Computed values

formula & space group & case & method & remark & result \\
\hline
MnFeNi$_{6}$ & Pmm2 & - & LDA & - & magnetization M 1.10 μB per atom \\
TiVO$_{4}$ & I$\bar{4}$m2 & started as I-4m2 & GGA-PBE & - & magnetization M 0.17 μB per atom \\
InGaAl2P4 & Pm & - & PBE+D4 & doubtful: the cell isn't fully relaxed & ΔE$_{f}$ -0.44 eV per atom \\
LaAl2 & P6/mmm & - & r²SCAN & - & density of states within about 0.2 eV of the Fermi energy 0.513 states/eV per atom; Fermi-surface average of v$_{F}$ 5.201 10⁵ m/s \\
Ca4P2O & I4/mmm & +2.25% biaxial strain in the (110) plane, other dimensions held & GGA-PBE & - & average electron effective mass 0.29 m₀ \\
Pb2GeSiO8 & I-4 & - & SevenNet-l3i5 (machine-learned potential) & - & bulk modulus 107 GPa \\
Na$_{2}$Mg$_{2}$CS & P4mm & +1.5% biaxial strain in the (001) plane & SevenNet-l3i5 (machine-learned potential) & - & energy relative to the unstrained structure 1.831 meV/atom; mean in-plane stress σ$_{∥}$ (positive = tensile) 1.029 GPa \\
HgMnTe$_{2}$ & P$\bar{4}$m2 & - & GGA-PBEsol & - & maximum local spin moment 4.133 μ_B \\
ZrCrN$_{2}$ & P4/mmm & +1.5% biaxial strain in the (001) plane & GGA-PBE & - & volume per atom 11.2 Å3/atom \\
Na$_{2}$LiNi$_{3}$O$_{6}$ & P$\bar{1}$ & -4.5% biaxial strain in the (010) plane, other dimensions held & RPBE & - & density of states within about 0.4 eV of the Fermi energy 0.313 states/eV per atom; electron spin polarization in an energy window around E$_{F}$ 87.05 %; maximum local spin moment 0.762 μ_B \\
Sr$_{2}$MnFeO$_{6}$ & Fm$\bar{3}$m & at 2.5 GPa & GGA-PBEsol & - & magnetization M 0.69 μB per atom \\
ordered Mg$_{0.5}$Zn$_{0.5}$Te & Amm2 & - & PET-OMAD-S (machine-learned potential) & doubtful: it includes the strain energy of another functional's geometry & ΔE$_{f}$ -0.42 eV per atom \\